crystal  space group  case  theory  remark  result
pentatitanium trisilicide  P63/mcm  Si on the Ti site, Wyckoff multiplicity 4, site symmetry 3.2  PBEsol + dilute-defect thermodynamics  not checked against measurements  apparent defect formation energy at 300 °C, stoichiometric composition 3.34 eV; apparent defect formation energy at 300 °C, 0.2 at.% excess Si 1.03 eV; apparent defect formation energy at 300 °C, 0.2 at.% excess Ti 4.79 eV
Al3Ni  Pnma  vacancy on the Al sublattice, Wyckoff multiplicity 4, site symmetry .m.  r2SCAN + dilute-defect thermodynamics  this method missed its lab check on diffusion in compounds  apparent defect formation energy at 300 °C, stoichiometric composition 1.50 eV; apparent defect formation energy at 300 °C, 0.2 at.% excess Al 1.88 eV; apparent defect formation energy at 300 °C, 0.2 at.% excess Ni 1.22 eV
trinickel silicide  Pm-3m  Ni on the Si site  PBEsol + dilute-defect thermodynamics  not checked against measurements; uses lower magnetic states in which it wasn't relaxed  apparent defect formation energy at 300 °C, stoichiometric composition 1.18 eV; apparent defect formation energy at 300 °C, 0.2 at.% excess Ni 0.00 eV; apparent defect formation energy at 300 °C, 0.2 at.% excess Si 2.37 eV
Al3Y  P63/mmc  Y self-interstitial, Y interstitial sharing an Al site with the Al atom, Y-Al axis ≈ ⟨1-10⟩  RPBE + dilute-defect thermodynamics  not checked against measurements  apparent defect formation energy at 300 °C, stoichiometric composition 4.66 eV; apparent defect formation energy at 300 °C, 0.2 at.% excess Al 5.74 eV; apparent defect formation energy at 300 °C, 0.2 at.% excess Y 2.71 eV
rhodium silicide  P213  vacancy on the Si sublattice  RPBE + dilute-defect thermodynamics  the same calculation in r2SCAN missed its lab check on diffusion in compounds  apparent defect formation energy at 300 °C, stoichiometric composition 1.02 eV; apparent defect formation energy at 300 °C, 0.2 at.% excess Rh 0.01 eV; apparent defect formation energy at 300 °C, 0.2 at.% excess Si 2.04 eV
osmium monosilicide  Pm-3m  vacancy on the Os sublattice  RPBE + dilute-defect thermodynamics  the same calculation in r2SCAN missed its lab check on diffusion in compounds; uses lower magnetic states in which it wasn't relaxed  apparent defect formation energy at 300 °C, stoichiometric composition 0.97 eV; apparent defect formation energy at 300 °C, 0.2 at.% excess Os 1.93 eV; apparent defect formation energy at 300 °C, 0.2 at.% excess Si 0.00 eV
YSi  Cmcm  Y on Si's site  r2SCAN + dilute-defect thermodynamics  not checked against measurements; uses lower magnetic states in which it wasn't relaxed  apparent defect formation energy at 300 °C, stoichiometric composition 4.74 eV; apparent defect formation energy at 300 °C, 0.2 at.% excess Si 7.48 eV; apparent defect formation energy at 300 °C, 0.2 at.% excess Y 0.59 eV
Re2Al  I4/mmm  vacancy on the Al sublattice  RPBE + dilute-defect thermodynamics  the same calculation in r2SCAN missed its lab check on diffusion in compounds  apparent defect formation energy at 300 °C, stoichiometric composition 2.63 eV; apparent defect formation energy at 300 °C, 0.2 at.% excess Al 3.51 eV; apparent defect formation energy at 300 °C, 0.2 at.% excess Re 1.74 eV
Al2Sc  Fd-3m  vacancy on the Sc sublattice  RPBE + dilute-defect thermodynamics  the same calculation in r2SCAN missed its lab check on diffusion in compounds  apparent defect formation energy at 300 °C, stoichiometric composition 1.83 eV; apparent defect formation energy at 300 °C, 0.2 at.% excess Al 0.92 eV; apparent defect formation energy at 300 °C, 0.2 at.% excess Sc 2.75 eV
lanthanum disilicide  I41/amd  antisite–interstitial pair (La_Si + Si_i), most stable configuration found  RPBE + dilute-defect thermodynamics  not checked against measurements  apparent defect formation energy at 300 °C, stoichiometric composition 6.60 eV; apparent defect formation energy at 300 °C, 0.2 at.% excess La 5.16 eV; apparent defect formation energy at 300 °C, 0.2 at.% excess Si 7.37 eV
HfAl  Cmcm  Hf self-interstitial, non-split, open-site interstitial, lowest E_f of those found  PBEsol + dilute-defect thermodynamics  not checked against measurements  apparent defect formation energy at 300 °C, stoichiometric composition 3.94 eV; apparent defect formation energy at 300 °C, 0.2 at.% excess Al 4.52 eV; apparent defect formation energy at 300 °C, 0.2 at.% excess Hf 3.35 eV
calcium disilicide  R-3m  Si self-interstitial, two Si atoms sharing one Si site, pair axis roughly ∥ ⟨010⟩  r2SCAN + dilute-defect thermodynamics  not checked against measurements  apparent defect formation energy at 300 °C, stoichiometric composition 2.41 eV; apparent defect formation energy at 300 °C, 0.2 at.% excess Ca 3.40 eV; apparent defect formation energy at 300 °C, 0.2 at.% excess Si 1.92 eV
Ru2Al3  I4/mmm  Al on the Ru site  PBEsol + dilute-defect thermodynamics  not checked against measurements; uses lower magnetic states in which it wasn't relaxed  apparent defect formation energy at 300 °C, stoichiometric composition 1.84 eV; apparent defect formation energy at 300 °C, 0.2 at.% excess Al 0.00 eV; apparent defect formation energy at 300 °C, 0.2 at.% excess Ru 3.68 eV
Al2Lu  Fd-3m  Lu self-interstitial, non-split, open-site interstitial, lowest E_f of those found  PBEsol + dilute-defect thermodynamics  not checked against measurements  apparent defect formation energy at 300 °C, stoichiometric composition 5.80 eV; apparent defect formation energy at 300 °C, 0.2 at.% excess Al 6.80 eV; apparent defect formation energy at 300 °C, 0.2 at.% excess Lu 4.81 eV
pentamolybdenum trisilicide  I4/mcm  vacancy on the Si sublattice, Wyckoff multiplicity 4, site symmetry 422  RPBE + dilute-defect thermodynamics  the same calculation in r2SCAN missed its lab check on diffusion in compounds  apparent defect formation energy at 300 °C, stoichiometric composition 1.32 eV; apparent defect formation energy at 300 °C, 0.2 at.% excess Mo 0.69 eV; apparent defect formation energy at 300 °C, 0.2 at.% excess Si 2.31 eV
Al4Ca  I4/mmm  vacancy on the Al sublattice, multiplicity 4, site-symmetry group -4m2  RPBE + dilute-defect thermodynamics  the same calculation in r2SCAN missed its lab check on diffusion in compounds  apparent defect formation energy at 300 °C, stoichiometric composition 0.62 eV; apparent defect formation energy at 300 °C, 0.2 at.% excess Al 0.74 eV; apparent defect formation energy at 300 °C, 0.2 at.% excess Ca 0.07 eV
Al3Lu  Pm-3m  Lu on the Al site  r2SCAN + dilute-defect thermodynamics  not checked against measurements  apparent defect formation energy at 300 °C, stoichiometric composition 2.24 eV; apparent defect formation energy at 300 °C, 0.2 at.% excess Al 3.99 eV; apparent defect formation energy at 300 °C, 0.2 at.% excess Lu 0.00 eV
palladium monosilicide  Pnma  Si self-interstitial, non-split, open-site interstitial, lowest E_f of those found  r2SCAN + dilute-defect thermodynamics  not checked against measurements  apparent defect formation energy at 300 °C, stoichiometric composition 3.14 eV; apparent defect formation energy at 300 °C, 0.2 at.% excess Pd 3.95 eV; apparent defect formation energy at 300 °C, 0.2 at.% excess Si 2.41 eV
Al6Re  Cmcm  Re on the Al site, on the 8-fold Wyckoff site (m..)  r2SCAN + dilute-defect thermodynamics  not checked against measurements  apparent defect formation energy at 300 °C, stoichiometric composition 1.94 eV; apparent defect formation energy at 300 °C, 0.2 at.% excess Al 3.19 eV; apparent defect formation energy at 300 °C, 0.2 at.% excess Re 0.00 eV
copper dialuminide  I4/mcm  antisite–interstitial pair (Al_Cu + Cu_i), most stable configuration found  RPBE + dilute-defect thermodynamics  not checked against measurements  apparent defect formation energy at 300 °C, stoichiometric composition 1.29 eV; apparent defect formation energy at 300 °C, 0.2 at.% excess Al 1.10 eV; apparent defect formation energy at 300 °C, 0.2 at.% excess Cu 1.48 eV
ScAl  Pm-3m  Sc on the Al site  RPBE + dilute-defect thermodynamics  not checked against measurements  apparent defect formation energy at 300 °C, stoichiometric composition 0.70 eV; apparent defect formation energy at 300 °C, 0.2 at.% excess Al 1.74 eV; apparent defect formation energy at 300 °C, 0.2 at.% excess Sc 0.00 eV
niobium disilicide  P6222  Si self-interstitial, non-split, open-site interstitial, lowest E_f of those found  RPBE + dilute-defect thermodynamics  not checked against measurements  apparent defect formation energy at 300 °C, stoichiometric composition 3.21 eV; apparent defect formation energy at 300 °C, 0.2 at.% excess Nb 4.29 eV; apparent defect formation energy at 300 °C, 0.2 at.% excess Si 2.18 eV
Al2Y  Fd-3m  vacancy on the Y sublattice  r2SCAN + dilute-defect thermodynamics  this method missed its lab check on diffusion in compounds  apparent defect formation energy at 300 °C, stoichiometric composition 1.68 eV; apparent defect formation energy at 300 °C, 0.2 at.% excess Al 0.49 eV; apparent defect formation energy at 300 °C, 0.2 at.% excess Y 3.08 eV
Al2Ti  Cmmm  Ti on the Al site, site symmetry mmm, multiplicity 2, lowest of the forms found, cell with a < b  RPBE + dilute-defect thermodynamics  not checked against measurements  apparent defect formation energy at 300 °C, stoichiometric composition 1.06 eV; apparent defect formation energy at 300 °C, 0.2 at.% excess Al 2.13 eV; apparent defect formation energy at 300 °C, 0.2 at.% excess Ti -0.01 eV
Al3Li  Pm-3m  Al on Li's site  r2SCAN + dilute-defect thermodynamics  not checked against measurements  apparent defect formation energy at 300 °C, stoichiometric composition 0.27 eV; apparent defect formation energy at 300 °C, 0.2 at.% excess Al 0.17 eV; apparent defect formation energy at 300 °C, 0.2 at.% excess Li 0.38 eV
Al3Hf  I4/mmm  interstitial Hf, in an open site, not as a dumbbell, lowest such form found, D022 structure  RPBE + dilute-defect thermodynamics  not checked against measurements  apparent defect formation energy at 300 °C, stoichiometric composition 3.49 eV; apparent defect formation energy at 300 °C, 0.2 at.% excess Al 4.95 eV; apparent defect formation energy at 300 °C, 0.2 at.% excess Hf 2.76 eV
ZrAl  Cmcm  antisite–interstitial pair (Zr_Al + Al_i), most stable configuration found  r2SCAN + dilute-defect thermodynamics  not checked against measurements; uses lower magnetic states in which it wasn't relaxed  apparent defect formation energy at 300 °C, stoichiometric composition 3.60 eV; apparent defect formation energy at 300 °C, 0.2 at.% excess Al 4.28 eV; apparent defect formation energy at 300 °C, 0.2 at.% excess Zr 2.92 eV
Al2La  Fd-3m  vacancy on the La sublattice  PBEsol + dilute-defect thermodynamics  the same calculation in r2SCAN missed its lab check on diffusion in compounds  apparent defect formation energy at 300 °C, stoichiometric composition 1.47 eV; apparent defect formation energy at 300 °C, 0.2 at.% excess Al 0.48 eV; apparent defect formation energy at 300 °C, 0.2 at.% excess La 2.77 eV
hafnium disilicide  Cmcm  Hf on the Si site, Wyckoff multiplicity 4, site symmetry m2m, lowest such form found  RPBE + dilute-defect thermodynamics  not checked against measurements  apparent defect formation energy at 300 °C, stoichiometric composition 3.08 eV; apparent defect formation energy at 300 °C, 0.2 at.% excess Hf 1.38 eV; apparent defect formation energy at 300 °C, 0.2 at.% excess Si 3.93 eV
Al3Nb  I4/mmm  interstitial Al, Al-Al dumbbell on Al's site, oriented about ⟨001⟩, D022 structure  RPBE + dilute-defect thermodynamics  not checked against measurements  apparent defect formation energy at 300 °C, stoichiometric composition 3.64 eV; apparent defect formation energy at 300 °C, 0.2 at.% excess Al 3.10 eV; apparent defect formation energy at 300 °C, 0.2 at.% excess Nb 4.04 eV
nickel monosilicide  Pnma  Si on the Ni site  r2SCAN + dilute-defect thermodynamics  not checked against measurements  apparent defect formation energy at 300 °C, stoichiometric composition 2.43 eV; apparent defect formation energy at 300 °C, 0.2 at.% excess Ni 4.20 eV; apparent defect formation energy at 300 °C, 0.2 at.% excess Si -0.03 eV
scandium trialuminide  Pm-3m  Al self-interstitial, non-split, open-site interstitial, lowest E_f of those found  RPBE + dilute-defect thermodynamics  not checked against measurements  apparent defect formation energy at 300 °C, stoichiometric composition 2.83 eV; apparent defect formation energy at 300 °C, 0.2 at.% excess Al 2.46 eV; apparent defect formation energy at 300 °C, 0.2 at.% excess Sc 3.21 eV